Simulation summary

ωB97M-V/SMD//B3LYP-D4 predicts that the first transition state of the Si-N bond-breaking wet-etch reaction between aqueous H3PO4 and SiF3-NHSiH3 (SiN_x cluster model) (6 further explicit waters, etchant at 1 mol/L, associative path; at this point: Si-O forms) has a Wiberg bond index of the Si–N bond to the leaving group of 0.85, a charge of the central Si in Knizia's intrinsic atomic orbital scheme of 2.01 e, an IAO charge on the leaving N of -1.20 e and a Wiberg index for the partially formed Si-O bond of 0.20.

r2SCAN+rVV10 predicts that Al/Cu(110) (single adatom) has a d_min(adatom–Cu) at the lowest-energy adsorption site of 2.43 Å, a Δz from the clean surface's topmost atom, at the most stable binding site of 1.19 Å, a net Bader charge at the lowest-energy adsorption site of 1.00 e and an absolute Hirshfeld spin moment of the adatom at its most stable site of 0.00 μ_B.

PBEsol on r2SCAN+rVV10 geometries predicts that a freestanding (111)-oriented Hf0.5Zr0.5O2 thin film 6 cation layers thick, cut from the ferroelectric orthorhombic Pca2_1 phase (polar axis c, Hf and Zr in alternate planes, with 1 × (OH⁻ added on the positive face and H⁺ added on the negative face), doped with 2 Gd for Hf and 1 O vacancy per 45 Å² cell, dopants in the outermost cation layer at the polarization's positive face) (remark: not checked against measurements; includes a lasting rearrangement of the host; sensitive to the arrangement of H) has a vacuum-level step change ΔΔE_vac (doped minus undoped, positive minus negative side of the polarisation) of -0.88 eV.

r2SCAN gives Sb on a lattice site paired with Sn on a lattice site in germanium (at the measured lattice, charge +1, atom: Sn with 3 Ge at 2.58 Å and 1 Sb at 2.76 Å, part of the defect) a ground-state q_Bader(Sn) of 0.32 e.